Task: estimate the r2SCAN-D4/SMD//B3LYP-D4 with no outer waters and a literature proton hydration energy result for the reaction [Ti(C3H3O4)2(OH)2(H2O)](aq) ⇌ [Ti(C3H2O4)2(OH)(H2O)]⁻(aq) + H2O + H⁺(aq) (ligand, in any protonation state: malonate) (remark: the same calculation in ωB97M-V/SMD missed its lab check; the method's mean absolute error on like measurements is 4.0 log units).
Answer: negative base-10 logarithm of the acid dissociation constant at 25 °C -4.3

Task: estimate the HSE06 (relaxed in HSE06) result for O vacancy in amorphous In–Sn–Zn–O with a cation ratio In:Sn:Zn of 3:1:2 (mean over sites) (remark: a learned potential made the glass; probably too shallow; leaves out levels buried in the valence band, so may be too shallow; some of its traps are shallow in r2SCAN, and may ionise in a larger cell).
Answer: occupied KS defect level relative to the CBM, charge state 0 -1.01 eV